{"compound": "ordered InSbS₀.₅Te₂.₅", "system": "2D form, same cell size and shape as Bi₂Sb₂STe₅", "method": "DFT-r2SCAN", "theoretical VBM–CBM gap [eV]": 0.0}